Simulation summary

We ran LAK on Ba₂SrMg₃O₆ (space group C2, monoclinic) and found that its electron band mass is 0.45 mₑ.

We ran HISS on Rb3Na2AuSb2 (space group R-3m) and found that its electron band mass is 0.19 mₑ.

We ran mBEEF on Cd₂Zn₂S₃Se (space group R3m, rhombohedral) and found that its electron band mass is 0.18 mₑ.

When RhTeCl (space group C2/m, monoclinic) is calculated with HSE06+D3(BJ) (remark: doubtful), the electron band mass is 0.46 mₑ.